DFT results

Q: What does r²SCAN and r²SCAN+rVV10 give for Y₂MgSe₄ (Fd3̄m)?
A: The static dielectric constant is 12.1.